trigonal Ca₂SrO₃ in P3̄m1
functional: PBEsol
electron effective mass: 0.53 mₑ

trigonal AlGa₃O₄F₄ in P3m1
functional: r2SCAN+D3(BJ)
electron effective mass: 0.36 mₑ

monoclinic Mg₂TaN₃ in C2/m
functional: PBEsol
electron effective mass: 0.38 mₑ

rhombohedral NaAsSe₂ in R3̄m
functional: r²SCAN
electron effective mass: 0.17 mₑ